Q: What does optB88-vdW//r2SCAN+rVV10 give for HfCl4 adsorbed on a full inhibitor layer of methanesulfonic acid (bound by MeSO3H + OH* → CH3SO3* + H2O; 4.2 per nm²), less one molecule per cell, on a-HfO2 with a surface OH coverage of 6.7 per nm² (1.19 nm² supercell) (remark: not checked against measurements; includes a rearrangement of the surface; one patch of a glass that a learned potential made; the reference layer relaxed to a lower form)?
A: The energy change on adsorption of the intact molecule (negative if bound) is -1.21 eV.

Q: What does r2SCAN+rVV10 give for wurtzite AlN with Ga on 8.33% of the cation sites (stress-free, one quasi-random Al44Ga4N48 cell)?
A: The static dielectric constant perpendicular to c at fixed strain is 7.89 and the static dielectric constant along c at fixed strain is 9.23.

Q: What does CCSD(T) with measured sublimation enthalpies and rev-vdW-DF2's formation energy of the solid give for the reaction Pt(acac)2(g) + 1/2 Si2H6(g) → PtSi(s) + 2 CH3C(O)CHCCH2(g) + 1/2 H2(g) + 2 H2O(g) (acac: acetylacetonate)?
A: The reaction enthalpy at 298 K is -0.01 eV.

Q: What does transition-state theory on HSE06-D3(BJ)//r2SCAN+rVV10 give for the reaction O-H* + Hf(NMe2)4 → O-Hf(NMe2)3* + HNMe2 (Hf(NMe2)4 = tetrakis(dimethylamido)hafnium) at a full inhibitor layer of tris(dimethylamino)(methyl)silane (bound by SiMe(NMe2)3 + H* → SiC5H15N2* + C2H7N; 1.4 per nm²) on a-SiO2 with a surface OH coverage of 4.1 per nm² (A = 1.45 nm², P = 10 Pa) (remark: not checked against measurements; one patch of a glass that a learned potential made; the slab has a lower form; with estimated vibrations)?
A: The log10 of net reaction events per site per second at 150 °C, disregarding competing reactions is -2.7, the log10 of net reaction events per site per second at 250 °C, disregarding competing reactions is -3.3 and the log10 of net reaction events per site per second at 350 °C, disregarding competing reactions is -3.6.

Task: estimate the r2SCAN+rVV10 result for a surface Ir atom (bonded to 9 Ir, and to N of the adsorbate; 1.1 Å below the adsorbate-free surface's top heavy atom) beside reacted SiH(NMe2)3 (rearranged) on (2×2) phase of fcc-site O on Ir(111) at 1/4 ML coverage (coverage = 0.98/nm2) (remark: other products may be lower).
Answer: shortest Ir–Ir bond length 2.68 Å, length of the longest iridium–iridium bond 2.76 Å and d(Ir–N_ads) 2.36 Å

Task: estimate the DD-RSH-CAM result for substitutional Y on the C site (Y_C) in β-silicon carbide (remark: a charge may not be stable; this method missed its lab check).
Answer: ε(+2/+1) − Ev 1.76 eV, Ec − ε(+2/+1) 0.68 eV, ε(+1/0) − Ev 1.92 eV and Ec − ε(+1/0) 0.52 eV

Q: What does PBE0-D3(BJ)//ωB97X-D3(BJ) give for the gas-phase ligand exchange Ir(acac)(CO)2 + Zn(C2H5)2 → Ir(C2H5)(CO)2 + Zn(C2H5)(acac) (acac: acetylacetonate) (remark: not checked against measurements)?
A: The ΔH of reaction at 298 K is 19.2 kJ mol⁻¹.

Q: What does HSE06 on r2SCAN geometries give for an In atom (bonded to 6 O; 3.02 Å from the defect) at interstitial H (charge -1; as a hydroxyl; nearest metals Zn at 2.4 Å, Zn at 2.5 Å, Zn at 2.6 Å, In at 2.6 Å and Ga at 2.8 Å) in a-InGaZnO4 (remark: such values missed their lab check, which had only other elements; a learned potential made the glass; it may ionize in a larger cell; metals trap two of the electrons, and in HSE06 such forms are almost never as stable as charge +1)?
A: The indium-115 quadrupolar coupling C_Q is -214 MHz.

Q: What does RPBE give for the twin boundary on (11-27) in WC-type TaN (remark: not checked against measurements)?
A: The grain boundary energy per unit area is 2.438 J/m2.

Task: estimate the HSE06-D3(BJ)//r2SCAN+rVV10 result for the reaction SiH4(g) → SiH3* + H* (dissociative adsorption; SiH3 goes to the P atom and H to the Ge atom) at the two atoms of one dimer (bare Ge and bare P) on clean germanium (001) surface with a 2×1 reconstruction (2.56 nm² surface cell) (remark: r2SCAN+rVV10 missed its lab check on barriers; its electronic state is in doubt).
Answer: activation energy from the adsorbed state 0.55 eV, TS energy vs. separated reactants 0.00 eV and maximum uphill energy along the reaction pathway, from any state to any later one 0.55 eV

Task: estimate the transition-state theory on optB88-vdW//r2SCAN+rVV10 result for the reaction [C4H3S]* + MoO2Cl2 → Cl* + [C4H3S]MoO2Cl* at a full inhibitor layer of thiophene (bound by thiophene → C4H3S* + ½ H2; 3.9 per nm²) on clean TiN (100) facet (A = 1.78 nm², P = 10 Pa) (remark: not checked against measurements; its electronic state is in doubt; with estimated vibrations).
Answer: log10 of the forward rate per site in s⁻¹ at 400 °C, ignoring the reverse reaction 4.2

Q: What does optB88-vdW//rev-vdW-DF2 give for loss of one H atom from adsorbed NH2 to the surface, forming NH* and H*, on Si-terminated NiSi2(111) (remark: the same calculation in rev-vdW-DF2 missed its lab check)?
A: The energy barrier for the surface reaction from the adsorbed initial state is 1.64 eV.

Q: What does RPBE-D3//r2SCAN+rVV10 give for Ti(OiPr)4 adsorbed on Ge(100)-(2×1), with one H on each dimer atom (coverage 0.39 per nm², intact) (remark: not checked against measurements)?
A: The adsorption energy (negative if bound) is -0.73 eV.

Task: estimate the ωB97M-V//ωB97X-D3(BJ) result for the GaCl2⁻ + OH dissociation channel of gas-phase GaCl2(OH)⁻ (remark: not checked against measurements).
Answer: dissociation energy (T = 0 K) 2.59 eV

Task: estimate the r2SCAN+rVV10 result for single-atom K on a suspended graphene sheet with a 4N-substituted divacancy rim (where the atom settles on the sheet).
Answer: Bader charge on the K atom 0.87 e and shortest K–N distance d_min 2.62 Å

Q: What does r2SCAN+rVV10 give for V_O near the a-Al2O3/a-InGa3Zn2O8 interface (0.7 Å into the amorphous Al2O3 from interface 1, total charge 0, reaction: the O vacancy + H2 → 2 H on its cations) (remark: one path at one site in one model; the reactants have a lower arrangement; not checked against measurements)?
A: The energy barrier from the initial state to the transition state is 0.29 eV and the ΔE = E_final − E_initial is -1.81 eV.

Task: estimate the r2SCAN+rVV10//rev-vdW-DF2 result for AlH2Cl adsorbed on the Al-terminated Al3Ti(110) surface (remark: the same calculation in rev-vdW-DF2 missed its lab check on binding energies).
Answer: free energy of adsorption with harmonic vibrational contributions at 200 °C and 10 Pa -0.85 eV, free energy of adsorption with harmonic vibrational contributions at 300 °C and 10 Pa -0.59 eV and free energy of adsorption with harmonic vibrational contributions at 400 °C and 10 Pa -0.34 eV

Q: What does DFT-r2SCAN give for a Si vacancy near the interface of pseudomorphic Si0.5Ge0.5 on Si(001) (3.4 Å into the Si from interface 1, at a site bonded to 4 Si) (remark: one site in one model; the defect moves or rebonds away from this site; the same calculation in HSE06 missed its lab check)?
A: The trap energy ET − EV for the 0/-1 transition, with respect to the Si0.5Ge0.5 valence band is 0.02 eV and the trap energy ET − EV for the -1/-2 transition, with respect to the Si0.5Ge0.5 valence band is 0.16 eV.

Task: estimate the DFT-r2SCAN result for an In atom (bonded to 6 O; 3.36 Å from the defect) at interstitial H (charge -1; as H on metal; nearest metals Zn at 1.8 Å, In at 1.8 Å, Ga at 2.5 Å, Ga at 3.1 Å and In at 3.2 Å) in amorphous In-Ga-Zn-O (In:Ga:Zn = 2:2:1) (remark: not checked against measurements; a learned potential made the glass; usually not the lowest form at this charge; without the cell's charged background, about 0.2 eV higher per unit of positive charge; with the core hole its sign may differ).
Answer: initial-state In 1s core-level binding energy shift relative to the In average in the defect-free film -0.01 eV and initial-state In 1s core-level binding energy shift relative to the same atom in the defect-free structure 0.01 eV

Task: estimate the a collision-limit estimate on ωB97M(2)//PBE0-D3(BJ) result for the gas-phase reaction Rh(Me-amd)(cod) → Rh(Me-amd) + cod (Me-amd: N,N'-dimethylacetamidinato, cod: 1,5-cyclooctadiene) (remark: not checked against measurements; a ground state's spin is unsure).
Answer: common logarithm of an upper bound on the high-pressure-limit rate constant in s⁻¹ at 200 °C -23.0, common logarithm of an upper bound on the high-pressure-limit rate constant in s⁻¹ at 300 °C -15.3 and common logarithm of an upper bound on the high-pressure-limit rate constant in s⁻¹ at 400 °C -10.0

Q: What does harmonic transition-state theory on r2SCAN+rVV10//rev-vdW-DF2 give for the reaction SiCH3* + H* → CH4* + Si* on Si-terminated C54-TiSi2(111) (remark: the same calculation in rev-vdW-DF2 missed its lab check on barriers)?
A: The log10 k_fwd (s⁻¹ per site, unit coverages) at 200 °C is -10.8, the log10 k_fwd (s⁻¹ per site, unit coverages) at 300 °C is -6.5 and the log10 k_fwd (s⁻¹ per site, unit coverages) at 400 °C is -3.5.

Q: What does rev-vdW-DF2//r2SCAN+rVV10 give for the reaction PH3(g) → PH2* + H* (dissociative adsorption; PH2 goes to the Si atom and H to the Sb atom) at the two atoms of one dimer (bare Si and bare Sb) on clean silicon (001) surface with a 2×1 reconstruction (2.36 nm² surface cell) (remark: r2SCAN+rVV10 missed its lab check on barriers)?
A: The TS energy vs. separated reactants is 0.24 eV and the Ea,rev is 0.77 eV.

Q: What does DFT-HSE06 give for substitutional N on the O site (N_O) in cuprite copper(I) oxide (remark: spin-orbit coupling matters here, and is left out; not checked against measurements)?
A: The ε(+1/0) − Ev is 0.18 eV, the Ec − ε(+1/0) is 1.86 eV, the ε(0/−1) − Ev is 0.60 eV and the Ec − ε(0/−1) is 1.43 eV.

Q: What does rev-vdW-DF2 give for atomic H adsorbate/Ti5Si3(0001) (mixed Si/Ti termination) (remark: this method missed its lab check; the program warned about an electronic state)?
A: The formation energy with H2(g) as the reference state is -1.34 eV.